Computed values

Calculations on dissolved Nb in ZrB2 [P6/mmm] (rich limits set by the pure elements or spontaneous vacancies, ignoring other compounds) with PBEsol on r²SCAN geometries (remark: not checked against measurements; may not be converged with the cell's size; this route is in doubt) yield a Q_int (equilibrium, Zr-rich, from the most stable site) of 13.79 eV and a Q_int (equilibrium, B-rich, from the most stable site) of 17.04 eV.